Computed values

compound, symmetry, case, functional, remark, tensile surface stress τ averaged over in-plane directions [N/m]
NbIr, Pmma, "(001) surface, ending in Ir over 2 Nb", r2SCAN meta-GGA, -, 1.8
NbSc₆O₁₂, R-3, "(14-50) surface plane, O termination above Sc₆NbO₁₀", r2SCAN meta-GGA, -, 1.9
BaSbSe₂F, P-1, "(011) surface plane, Ba termination above Se", r²SCAN+rVV10, -, 0.1
Nb5Ge3, I4/mcm, "(101) surface, ending in Nb over Ge", r2SCAN meta-GGA, -, 1.3
PrRbTe₄, P4/nbm, "(001) surface plane, half a layer of Rb termination above 2 Te", r²SCAN+rVV10, "The ionisation energy lies outside the usual range, so it may be wrong; 4f levels left out", -0.1
Mn3B4, Immm, "(112) surface, ending in B over MnB", r2SCAN meta-GGA, -, 4.4
Hf2Zr2C3, C2/m, "(20-1) surface, ending in Zr over C", r2SCAN meta-GGA, -, -0.2
Mo₅Ta₃, Immm, "(013) surface plane, half a layer of Ta termination above Ta and Mo", r2SCAN meta-GGA, -, 2.1